Computed values

Q: What does DFT-r2SCAN give for the cadmium tin sulfide CdSnS [P2₁/m, No. 11] (remark: doubtful: it includes the strain energy of another functional's geometry)?
A: The ΔHf is -0.19 eV per atom.